RbLaAu4O8 in I-4 by WC (remark: doubtful: the k-points may have missed a band edge, or a crossing of bands) -> m$_e$* 1.38 mₑ